DFT results

LiAlP2O7 in P2_1, No. 4 by HSE06 → volume 11.0 Å³ per atom
BaHfF6 in R-3 by r2SCAN → centre of the filled Ba p states -8.14 eV, height of the F p band's lower edge above the Ba p band's upper edge 4.70 eV
CdIn2Te2Se2 in C2 by r2SCAN → density 5.43 g/cm³, energy above competing phases 10 meV/atom
SrZn2 in Imma by r2SCAN → bulk modulus 40 GPa
CsCrBr2Cl in Cc, No. 9 by r2SCAN+U → largest atomic moment 3.50 μB, magnetisation 0.00 T, lead of parallel spins over the best other order -7 meV per magnetic atom
LiPtGe in Pnma, no spin by r2SCAN → formation energy -0.66 eV per atom
SrV2O6 in Pmn2_1, No. 31 by r2SCAN+rVV10 → magnetic moment 0.00 μB per atom
CdIn2S4 in Fd-3m, No. 227 by r2SCAN+rVV10 → density 4.86 g/cm³, energy above competing phases -43 meV/atom, cohesive energy 3.52 eV/atom; vs lab value: density = 4.85 g/cm³ (cadmoindite, given as specific gravity)